Calculated properties

Compound	Space group	Theory	Elastic Debye temperature θD [K]
CdAlAsO	Pca21, No. 29	MACE-MPA-0+D3(BJ) (machine-learned potential)	235.0
MgCd3S2Te2	Cm, No. 8	PBEsol	192.6
MgLi2SiSe4	Pmn21, No. 31	HSE06	250.0
InAlO3	R3c	PBEsol	619.8
SrCa3S4	P4/mmm	BEEF-vdW	407.0
WMoRh2	P4/mmm, No. 123	SOGGA	478.6
BaPdCdGa	R3m	HSE06	183.1
BeHgMg2Se4	R3m	PBEsol	207.5